Simulation summary

the intermediate in the aqueous cleavage of the Sn-O bond of Sn(OH)-OSnOH (a cluster model of SnO) by F⁻, 3 further explicit waters, etchant at 1 mol/L, a path on which the metal first binds the new group; at this point: with the bond whole and a new group other than water on the metal / ωB97M-V/SMD//B3LYP-D4 / Sn–O(leaving group) Wiberg bond index 0.46 / q$_{IAO}$(central Sn) 1.09 e / partial charge on the leaving oxygen from intrinsic atomic orbital analysis -0.86 e / Wiberg bond index of the newly formed Sn–F bond 0.43
the intermediate in the aqueous cleavage of the Sn-O bond of Sn(OH)2F-OSn(OH)3 (a cluster model of SnO2) by HF, 3 further explicit waters, etchant at 1 mol/L, a path on which the metal first binds the new group; at this point: with the bond whole and a new group other than water on the metal / ωB97M-V/SMD//B3LYP-D4 / Sn–O(leaving group) Wiberg bond index 0.39
the intermediate in the aqueous cleavage of the Sn-O bond of Sn(OH)-OSnOH (a cluster model of SnO) by HCl, 3 further explicit waters, etchant at 1 mol/L, its parts already together, a path on which the metal first binds the new group; at this point: with the bond whole and a new group other than water on the metal / ωB97M-V/SMD//B3LYP-D4 / Sn–O(leaving group) Wiberg bond index 0.46 / q$_{IAO}$(central Sn) 1.03 e / partial charge on the leaving oxygen from intrinsic atomic orbital analysis -0.86 e / Wiberg bond index of the newly formed Sn–Cl bond 0.61
first intermediate in the aqueous cleavage of the Sn-O bond of SnF3-OSi(OH)3 (a cluster model of a silicate of Sn) by HF, 3 further explicit waters, etchant at 1 mol/L, a path on which the metal first binds the new group; at this point: with the bond whole and a new group other than water on the metal / ωB97M-V/SMD//B3LYP-D4 / Sn–O(leaving group) Wiberg bond index 0.54 / q$_{IAO}$(central Sn) 2.12 e / partial charge on the leaving oxygen from intrinsic atomic orbital analysis -1.05 e